DFT results

Calculations on the adsorption system BOC(CH3)(CHC(CH3)(O)) on ruthenium (10-11) with rev-vdW-DF2 yield a net Bader charge on the adsorbate of -0.74 e, a work function change on adsorption (one adsorbate per 0.93 nm²) of -0.57 eV and a highest harmonic wavenumber of the adsorbate of 3033 cm-1.

Calculations on Mo((CH3)3CN)2(N(CH3)2) adsorbed on Mo(111) with rev-vdW-DF2 yield a net Bader charge on the adsorbate of -1.23 e, a work function change on adsorption (one adsorbate per 1.55 nm²) of -0.78 eV and a highest harmonic wavenumber of the adsorbate of 3060 cm-1.